Within DFT-PBE, ZrBH (space group R-3m) is found to have a density of 5.88 g/cm³, an energy above competing phases of 9 meV/atom, a cohesive energy of 5.69 eV/atom and a states at Fermi level of 0.13 per eV per atom.

Cr<sub>2</sub>Ge<sub>2</sub>TiZr (space group P-62m) was studied in DFT-r2SCAN, where its density equals 6.71 g/cm³, its energy above competing phases equals 64 meV/atom, its cohesive energy equals 4.67 eV/atom and its states at Fermi level equals 0.42 per eV per atom.

Co3FeGaSe6 (space group P63) was studied in DFT-r2SCAN, where its density equals 5.11 g/cm³ and its cohesive energy equals 3.72 eV/atom.

TmPdGe (space group Imm2) was studied in DFT-PBE, where its density equals 10.07 g/cm³ and its states at Fermi level equals 0.37 per eV per atom.

vanadium monoxide (VO) (space group C2/m) was studied in r²SCAN+U, where its density equals 5.56 g/cm³ and its energy above competing phases equals 30 meV/atom. In the lab, VO (Fm-3m) shows a density of 5.758 g/cm³.

Within DFT-r2SCAN, MnFe3N4 (space group P3m1) is found to have a density of 5.27 g/cm³, an energy above competing phases of 67 meV/atom, a cohesive energy of 4.74 eV/atom and a states at Fermi level of 0.33 per eV per atom.

Within r²SCAN+U, Cs<sub>2</sub>FeO<sub>3</sub> (space group C2/c) is found to have a density of 5.27 g/cm³ and an energy above competing phases of 46 meV/atom.

kesterite CZGS was studied in DFT-r2SCAN, where its density equals 4.41 g/cm³, its energy above competing phases equals -6 meV/atom and its cohesive energy equals 3.69 eV/atom. Experiment gives Cu2ZnGeS4 (orthorhombic wurtz-stannite, Pmn21) a density of 4.35 g/cm³ (calculated from X-ray cell).

Within DFT-r2SCAN, double perovskite Ba<sub>2</sub>INaO<sub>6</sub> is found to have a density of 5.95 g/cm³, an energy above competing phases of -80 meV/atom and a cohesive energy of 4.35 eV/atom.

I<sub>3</sub>KV (space group P6<sub>3</sub>/mmc) was studied in DFT-PBE, where its density equals 4.10 g/cm³, its energy above competing phases equals 38 meV/atom and its cohesive energy equals 2.89 eV/atom.

BaSrPdH4 (space group Pnma) was studied in DFT-r2SCAN, where its density equals 5.09 g/cm³, its energy above competing phases equals 1 meV/atom and its cohesive energy equals 3.10 eV/atom.

Within DFT-PBE, Ba<sub>3</sub>CaSi<sub>2</sub> (space group P2<sub>1</sub>/m) is found to have a density of 3.94 g/cm³, an energy above competing phases of 1 meV/atom, a cohesive energy of 3.16 eV/atom and a states at Fermi level of 0.018 per eV per atom.